At the PBEsol level, polar orthorhombic (Pca21) HfO2 with Al on 6.25% of the cation sites and compensating vacancies on 1.56% of the O sites ((111) film at +1% biaxial strain, one quasi-random Hf30Al2O63 cell, single domain, axis 1 the long one and 3 along the polarization as counted from fluorite) (remark: not checked against measurements) shows a d33,eff of a clamped film along the film normal of -2.17 pm/V.

At the r²SCAN+rVV10 level, the reaction Hf(MeCp)2Me(OMe) → C14H19HfO* + H* (by C-H scission; Hf(MeCp)2Me(OMe) = methoxo(methyl)bis(methylcyclopentadienyl)hafnium) at a full inhibitor layer of butanethiol (bound by BuSH → C4H9S* + ½ H2; 5.7 per nm²), less one molecule per cell, on clean (0001) facet of Ru (1.57 nm² cell) (remark: an unconfirmed saddle) shows a C–H distance of the forming or breaking bond in the activated complex of 1.66 angstrom, a H–Ru distance of the forming or breaking bond in the activated complex of 1.68 angstrom and a C–Ru distance of the forming or breaking bond in the activated complex of 2.42 angstrom.

At the r²SCAN+rVV10 level, a stack of α-In2Se3 (fourfold side down), α-In2Se3 (fourfold side down) and α-In2Se3 (fourfold side up) (bottom to top) in AbBcA CaAbC BaCcB stacking (sites lettered from the bottom, anions in capitals) (remark: not checked against measurements; rough, as the gap is nearly or fully closed) shows a wavefunction weight on layer 2 from the bottom at the conduction band edge Ec of 8 % and a wavefunction weight on layer 3 from the bottom at the conduction band edge Ec of 1 %.

At the transition-state theory on r²SCAN+rVV10 level, the reaction O-H* + Ru(EtCp)2 → O-Ru(EtCp)* + EtCpH (Ru(EtCp)2 = bis(ethylcyclopentadienyl)ruthenium) at a full inhibitor layer of aniline (bound by aniline + OH* → C6H6N* + H2O; 3.6 per nm²) on wurtzite CoO(0001) with 5.7 bridging OH per nm² (a model of native cobalt oxide) (1.40 nm² cell, gas at 10 Pa) (remark: not checked against measurements; a higher saddle may lie on the way; an unconfirmed saddle; other bonds change too; with estimated vibrations) shows a log10 of the prefactor of the reaction from the adsorbed state in s⁻¹ at 250 °C of 13.3 and a decadic logarithm of the rate coefficient in s⁻¹ for reaction out of the adsorbed state at 250 °C of -16.8.

According to rev-vdW-DF2 on r²SCAN+rVV10 geometries, one triplet O2 molecule in Si₄O₅N₂ in non-crystalline form (at one cell's bottleneck, in a ring of 6 Si, 3 N and 3 O atoms, centred 1.85 Å from the nearest atom of the undisturbed glass, closest contact O to O 2.47 Å) (remark: not checked against measurements; a learned potential made the glass; the search can miss sites where the gas takes an electron or reacts) has an ETS − E_gas for permeation (TS: highest point of the easiest path through the glass, gas: free-gas reference state) of 1.09 eV and a percolation barrier for diffusion through the glass, measured from the deepest site of 1.36 eV.

According to r²SCAN+rVV10, the reaction Si2H5* → SiH(SiH3)* + H* (decomposition of an adsorbed fragment; the group's H moves to a surface Si atom that is two bonds from its site, and its Si atom bonds to a surface Si atom that is two bonds from its site) at the two atoms of one dimer (Si-Si2H5 and Si-H) on clean Si(001)-(2×1) apart from the reaction site (2.36 nm² cell) (remark: not checked against measurements; a bare dimer is flat rather than buckled in some state; other bonds change too) has a reaction energy of -0.66 eV.

According to rev-vdW-DF2, *CH₃C(O)N → *CH₃CN + *O over Cu(111) (remark: not checked against measurements) has a surface reaction energy ΔE, each adsorbate in its own cell of 0.88 eV.

According to rev-vdW-DF2, the reaction CH3CO* → CH3C* + O* on Ir(211) has a C-O separation at the saddle point for the dissociating bond of 1.87 angstrom, a transition-state imaginary-mode wavenumber with immobile slab atoms, sign dropped of 412 cm^-1, a total net Bader charge of the adsorbed species in the TS geometry of -0.65 e and a ZPE correction to the forward barrier of -0.06 eV.

According to r²SCAN+rVV10, Ga-doped layered hexagonal Al₀.₇₅Sc₀.₂₅N (16.7% of cation sites, layers held flat) (clamped to the wurtzite phase's (0001) plane at +1% biaxial strain, one quasi-random Al28Sc12Ga8N48 cell) (remark: not checked against measurements) has a ΔE relative to the wurtzite film of 265.8 meV per formula unit.

At the r²SCAN+rVV10//rev-vdW-DF2 level, the reaction SiFI* → SiI* + F* on Si-terminated MnP-type RhSi(011) (axes b < a < c) (remark: the same calculation in rev-vdW-DF2 missed its lab check) shows a forward activation barrier from the adsorbed reactant of 0.61 eV.

At the transition-state theory on r²SCAN+rVV10 level, the reaction [C4H9O3P]H* + MoOCl4 → [C4H9O3P]MoOCl3* + HCl at a full inhibitor layer of butylphosphonic acid (bound by BuPO3H2 + OH* → PC4H10O3* + H2O; 3.4 per nm²), less one molecule per cell, on amorphous SiO2 with 4.1 OH per nm² (1.45 nm² cell, gas at 10 Pa) (remark: not checked against measurements; a chelated product may be lower; from a constrained structure, not a true saddle; one patch of a glass that a learned potential made; the products lie above the transition state; the slab has a lower form; with estimated vibrations) shows a log10(net TOF / s⁻¹) at 250 °C, without competing reactions of -4.2, a log10(net TOF / s⁻¹) at 400 °C, without competing reactions of -2.6 and a log10(net TOF / s⁻¹) at 550 °C, without competing reactions of -1.6.

According to HSE06 on r²SCAN geometries, an In atom (neighbours O at 2.07, 2.10, 2.13, 2.16 and 2.32 Å; nearest metal Zn at 2.97 Å; 4.09 Å from the defect) at an O vacancy holding two H (charge +1; as one H on metal and a hydroxyl; the missing O was bonded to 1 In, 1 Ga and 1 Zn; nearest metals Ga at 1.7 Å, Zn at 2.0 Å, Zn at 2.9 Å, In at 3.0 Å and In at 3.6 Å) in a-InGaZnO₄ at a low density of 5.24 g/cm³ (remark: not checked against measurements; a learned potential made the glass; this method's Ga and In couplings were 30 to 70% too small in two measured radicals; the isotropic part lacks core polarization) has a ¹¹⁵In isotropic hyperfine coupling constant of 260 MHz, a ¹¹⁵In A-tensor principal value (smallest by absolute value) of 255 MHz, a principal value of A(¹¹⁵In) with the second-largest magnitude of 256 MHz and a ¹¹⁵In HFCC (largest-magnitude principal component) of 269 MHz.